Computed values

compound, system, theory, remark, segregation energy from a substitutional site in bulk RuAl (negative if bound) [eV]
substitutional Co at the Al site of the Σ5 (310)[001] symmetric tilt grain boundary in CsCl-type RuAl, "segregation site: most compressed Al, boundary area per solute atom = 0.84 nm²", DFT-r2SCAN, not checked against measurements, 0.22